When ordered In0.75Al0.25P0.75As0.25 [Aem2, orthorhombic] is calculated with PBE, the calculated band gap is 0.88 eV. When SrPbTi2O6 [Fm-3m, cubic] (+1.5% uniaxial strain parallel to [111]) is calculated with HSE06, the calculated band gap is 3.20 eV. As measured, Pb0.5Sr0.5TiO3 (alloy) has an optical gap of 3.55 eV (film).